First-principles data

interstitial H near the a-Al₂O₃/a-SiO₂ interface, depth of 4.9 Å in amorphous Al₂O₃ from interface 2, 1 O neighbor(s) in charge state +1, 2 Al neighbor(s) in charge state -1 | HISS (remark: one site in one model; shallow levels aren't counted; includes a wider rearrangement of the stack) | stable charge state q at EF = EV (amorphous Al₂O₃): 1 e | stable charge state with the Fermi level at the conduction band minimum of a-Al₂O₃: -1 e
elementary step CH₃CH₂C(O)CHCHCHCH* + O* → CH₃CHC(O)CHCHCHCH* + OH* on Ni(111) | r²SCAN+rVV10//rev-vdW-DF2 (remark: not checked against measurements; close to its periodic image, so may depend on the cell's size) | reaction energy with each species adsorbed separately: -0.22 eV
CH3CH(CH3)CHC(CH3)CH3 adsorbed on Ru(0001) | optB88-vdW//rev-vdW-DF2 (remark: the same calculation in rev-vdW-DF2 missed its lab check on binding energies) | ΔG_ads (harmonic approximation, 200 °C, 10 Pa): 0.12 eV | ΔG_ads (harmonic approximation, 300 °C, 10 Pa): 0.42 eV | ΔG_ads (harmonic approximation, 400 °C, 10 Pa): 0.72 eV
reduced-density amorphous InGaZnO₄ (ρ = 4.75 g cm⁻³), Ga atom (bonded to 3 O and 1 H; to 4 O without the defect; 1.75 Å from the defect) at an O vacancy holding one H (charge +1; as H on metal; the missing O was bonded to 2 Ga and 1 Zn; nearest metals Ga at 1.7 Å, Ga at 1.9 Å, Zn at 2.3 Å, Ga at 3.6 Å and In at 3.8 Å) | r2SCAN (remark: not checked against measurements; a learned potential made the glass; without the cell's charged background, about 0.2 eV higher per unit of positive charge; with the core hole its sign may differ) | initial-state gallium 1s core-electron binding energy minus its mean value in the film without defects: 0.47 eV | initial-state contribution to the Ga 1s binding energy shift, referenced to the same atom with no defect present: 0.83 eV
silicon–bromine bond hydrolysis in SiH₃-Br by liquid water, in neat water with 3 additional explicit waters, associative route | ωB97M-V/SMD//B3LYP-D4 (remark: this method missed its lab check) | free energy of the pre-reaction complex with respect to the isolated reactants at 25 °C: 21.3 kJ mol⁻¹ | Gibbs free energy of the intermediate (adduct) relative to the separated reactants at 25 °C: 4.9 kJ mol⁻¹ | ΔG(TS2, Si–Br cleavage + H transfer) vs. separated reactants at 25 °C: 10.5 kJ mol⁻¹ | free energy of the product complex with respect to the isolated reactants at 25 °C: -22.1 kJ mol⁻¹
intermediate that forms as HF cleaves the Y–O bond of an aqueous Y(OH)₂(H₂O)-OY(OH)₂(H₂O) cluster representing Y₂O₃, 3 further explicit waters, etchant at 1 mol/L, a path on which the metal first binds the new group; at this point: with the bond whole and a new group other than water on the metal | ωB97M-V/SMD//B3LYP-D4 | Wiberg bond order between the central Y and the leaving O: 0.45 | IAO partial charge of the central Y: 1.52 e | leaving O atom charge (IAO): -0.84 e | Wiberg bond order of the new Y–F bond: 0.62
(001) TiAl₃ surface (I4/mmm), D022 structure, 17.1 Å slab, relaxed in the 1×1 cell, cut between atomic planes 2.14 Å apart, with Al outermost on one side and Ti and Al on the other, on the side cut with Ti and Al outermost, for the Ti atom 0.27 Å below the outermost atom | r2SCAN (remark: r2SCAN probably overstates the clean faces' magnetism) | outward relaxation relative to the bulk-terminated position: -0.38 angstrom | in-plane displacement from the bulk position: 2.70 angstrom | net Bader charge: 0.74 e | shortest titanium-aluminum distance: 2.675 angstrom
diamond cubic Si (Fd3̄m), B_{Si}-Au_{Si} pair, charge +1, C3v symmetry, local vibrational mode: the only one, 2-fold degenerate | PBEsol at r²SCAN's lattice | harmonic vibrational frequency (64-site supercell, single k-point): 626 1/cm
the gas-phase dissociative electron attachment e⁻ + MoCl3(NEtMe) → MoCl2(NEtMe)⁻ + Cl | ωB97M-V//ωB97X-D3(BJ) (remark: not checked against measurements) | thermochemical threshold Eth(0 K): 2.04 eV
bare, unpassivated (001) surface of the C54 polymorph of TiSi₂, surface Ti atom (bonded to 8 Si, and to C of the adsorbate; 0.1 Å above the adsorbate-free surface's top heavy atom) beside intact adsorbed HfCp(NMe2)3, at a coverage of 0.64/nm² | RPBE ΔSCF on r²SCAN+rVV10 geometries (remark: its lab check passed, but had no case like this; the thin slab distorts; the surface is metastable, as it has a lower form; partly dissociated, with a bond stretched by over 18%; its calibration, in a metal, may not carry over) | Ti 2p3/2 core-level binding energy relative to EF (calibrated against one experimental peak): 453.96 eV
monoclinic ZrO2 (P21/c), Cl on O's site next to a vacancy of O, in its lowest form at each charge | r2SCAN (remark: its two charges lie on unlike sites or axes; not checked against measurements) | (3+/2+) thermodynamic transition level above the valence band edge: 3.00 eV | pressure coefficient of the energy separation from the VBM up to the (+3/+2) level: -45 meV/GPa | pressure coefficient of the (+3/+2) transition level relative to the conduction band, as depth below the CBM: 46 meV/GPa
clean Mo(110), tricarbonyl(trimethylenemethane)ruthenium adsorbed on a full inhibitor layer of aniline (bound by aniline → C6H6N* + ½ H2; 2.6 per nm²), less one molecule per cell,, 1.54 nm² surface unit cell | optB88-vdW//r²SCAN+rVV10 (remark: not checked against measurements; the adsorbed molecule has taken so much charge that it has all but reacted) | adsorption energy of the intact molecule, negative when bound: -4.54 eV